Within G0W0@ωB97X-D3(BJ)//ωB97X-D3(BJ), gaseous Co(NH2)(chd) (name: amido(1,3-cyclohexadiene)cobalt) (remark: not checked against measurements; a ground state's spin is unsure) is found to have an IE of occupied level 13, numbered from the top with degenerate levels merged of 11.1 eV, an IE of occupied level 14, numbered from the top with degenerate levels merged of 11.4 eV, an IE of occupied level 15, numbered from the top with degenerate levels merged of 11.8 eV, an IE of occupied level 16, numbered from the top with degenerate levels merged of 11.9 eV, an IE of occupied level 17, numbered from the top with degenerate levels merged of 11.9 eV and an IE of occupied level 18, numbered from the top with degenerate levels merged of 12.1 eV.